* amorphous Al2O3 on amorphous In3GaZn2O8, O vacancy (charge 0; 2.1 Å into the amorphous Al2O3 from the interface; nearest its centre are Al at 1.5 Å, Al at 1.5 Å and O at 2.6 Å) in a stack: PBEsol on HSE06 geometries (remark: atoms' shifts narrowly missed their lab check; one small model of the interface) initial-state Al 2p binding-energy shift caused by the defect (one atom 1.5 Å from the defect's centre, the lower in value of 2 sorts there) 0.43 eV, initial-state Al 2p binding-energy shift caused by the defect (one atom 1.5 Å from the defect's centre, the higher in value of 2 sorts there) 0.50 eV, initial-state O 1s binding-energy shift caused by the defect (one atom 2.6 Å from the defect's centre, the lower in value of 2 sorts there) 0.06 eV, initial-state O 1s binding-energy shift caused by the defect (one atom 2.6 Å from the defect's centre, the higher in value of 2 sorts there) 0.25 eV, initial-state O 1s binding-energy shift caused by the defect (mean over 2 atoms 2.7 Å from the defect's centre) -0.03 eV, initial-state O 1s binding-energy shift caused by the defect (one atom 2.8 Å from the defect's centre) -0.01 eV